Task: estimate the PBEsol on HSE06 geometries result for a Cu substitutional on Sn in rutile tin dioxide (P4₂/mnm) (charge 0, spin 3/2, about C2v symmetry, nucleus: Sn with 6 O at 2.02 to 2.22 Å, 3.92 Å from the atom with the most spin, mean of 2 alike) (remark: the ground state is unsure; the isotropic part lacks core polarization).
Answer: isotropic component of the tin-119 hyperfine tensor 34.2 MHz and anisotropic ¹¹⁹Sn hyperfine coupling constant b (A∥ = a + 2b) 0.33 MHz